Computed values

GaN, calcium-hydrogen pair (Ca_{Ga}–H_{i}), charge 0, Cs symmetry, local vibrational mode: the highest of 4, mainly a stretch of N-H / r2SCAN / fractional contribution of the defect's hydrogen atom to the kinetic energy of the mode 0.94 / squared amplitude of the normalised mass-weighted eigenvector on one N atom at a distance of 1.02 Å from the defect H 0.06 / vibration angle of the defect's H atom with respect to the c-axis 71 deg
alpha-quartz SiO2 in P3221, interstitial H, charge -1, C1 symmetry, local vibrational mode: the highest of 3, mainly a stretch of Si-H / r2SCAN / fractional contribution of the defect's hydrogen atom to the kinetic energy of the mode 0.97 / kinetic energy fraction of the mode localized on a Si neighbor at 1.51 Å from the defect H 0.02 / vibration angle of the defect's H atom with respect to the c-axis 70 deg